Computed values

Within HSE06 hybrid DFT, BaSrZnAs2 [Cmc2_1] is found to have an average electron effective mass of 0.16 m_0. Hf2HgI2Br2 [C2/m] was studied in HSE06 hybrid DFT (remark: doubtful: it relaxed to a cell whose proportions differ from the given one's by over 8%), where its average electron effective mass equals 0.58 m_0.